## BaCaNH in P63mc, #186
DD-r2SCANH results
calculated band gap: 2.98 eV

## Na2AgTl3S6 in C2/m, +2.25% biaxial strain in the (001) plane
SCAN+rVV10 results
volume: 21.7 Å³ per atom